First-principles data

Calculations on Ni$_2$Al (space group Cmc2$_1$) (pressure: 10 GPa) with HSE06 yield a density of states within about 0.2 eV of the Fermi level of 0.393 states/eV per atom.